tetragonal RhCu5Au4 (P4/mmm, no. 123) by r²SCAN → abs(m_spin) on Rh (SOC) 0.52 μ_B
tetragonal TaNb2Fe5B2 (P4/mbm, no. 127) by r²SCAN → abs(m_spin) on Ta (SOC) 0.23 μ_B, net spin moment with SOC 0.36 μB per formula unit
tetragonal Fe2IrPd (P4/mmm, no. 123) by r²SCAN → abs(m_spin) on Fe (SOC) 3.28 μ_B
monoclinic RuRhPt6 (C2/m, no. 12) by r²SCAN → abs(m_spin) on Ru (SOC) 0.90 μ_B, abs(m_spin) on Rh (SOC) 0.51 μ_B, net spin moment with SOC 2.29 μB per formula unit
tetragonal Hf2Co2Ir2ZnAl (P-4m2, no. 115) by r²SCAN → abs(m_spin) on Co (SOC) 1.29 μ_B
monoclinic LiLa2ReO6 (P21/c, no. 14) by r²SCAN → abs(m_spin) on Re (SOC) 0.82 μ_B
monoclinic Cs3Bi2PuS6 (C2/m, no. 12) by r2SCAN+rVV10 → abs(m_spin) on Pu (SOC) 4.55 μ_B, net spin moment with SOC 4.84 μB per formula unit
Gd2PuO6 (P-3m1) by r²SCAN → abs(m_spin) on Gd (SOC) 6.82 μ_B, abs(m_spin) on Pu (SOC) 1.85 μ_B, net spin moment with SOC 15.87 μB per formula unit
Pt2GaCrO8 (Cmmm) by r²SCAN → abs(m_spin) on Cr (SOC) 1.68 μ_B, net spin moment with SOC 1.23 μB per formula unit
trigonal NaTlPuBr6 (P-31c, no. 163) by r2SCAN+U → abs(m_spin) on Pu (SOC) 3.83 μ_B, net spin moment with SOC 3.86 μB per formula unit
tetragonal TiVSb (I4/mmm, no. 139) by r²SCAN → abs(m_spin) on V (SOC) 1.03 μ_B
orthorhombic PaU2O6 (Immm, no. 71) by r2SCAN+U → abs(m_spin) on U (SOC) 1.87 μ_B
A15 V3Au by r²SCAN → abs(m_spin) on V (SOC) 1.14 μ_B
monoclinic Sr2PuZrN4 (P2/m, no. 10) by r²SCAN → abs(m_spin) on Pu (SOC) 3.46 μ_B, net spin moment with SOC 3.84 μB per formula unit
Ba3YbNb2O9 (P-3m1) by r²SCAN → abs(m_spin) on Yb (SOC) 0.31 μ_B, net spin moment with SOC 0.07 μB per formula unit
orthorhombic Na2EuZnSb2 (Pmc21, no. 26) by r2SCAN+rVV10 → abs(m_spin) on Eu (SOC) 6.82 μ_B, net spin moment with SOC 6.96 μB per formula unit